Simulation summary

Task: estimate the GGA-PBEsol result for a B dopant on a C site (next to 3 Hf, 1 Nb and 2 Ta) in monoclinic Hf$_{2}$TaNbC$_{4}$ (#10) (with 25% boron).
Answer: a 5.570 Å, lattice parameter b 3.214 Å, cell parameter along the c axis 5.588 Å, mean distance between the dopant and its 6 nearest neighbours 2.294 Å and per-atom volume change ΔV/V$_{0}$ 2.323 %

Task: estimate the GGA-PBE result for a slab model of the (110) surface of BN (thickness ≈ 9 Å, Ga substituted for the outermost B).
Answer: nearest-neighbor distance averaged over all atoms 1.611 Å, thickness excluding van der Waals radii 8.457 Å and minimum distance d$_{min}$ from a substitution site to any atom in the rest of the slab 1.919 Å

Experimentally, bulk GaP (cubic, F-43m) has a band gap of 2.26 eV (300 K).
Task: estimate the GGA-PBEsol result for the (110) surface of zinc-blende GaP (F-43m) (9.7 Å film).
Answer: theoretical band gap 0.90 eV

Q: What does rVV10 give for neutral Mo on the Te site (site 4 of 4) in orthorhombic Mo$_{3}$ReTe$_{8}$ (#25) (supercell size: 24 atoms)?
A: The DOS within ~0.4 eV of E$_{F}$ is 0.473 states/eV per atom.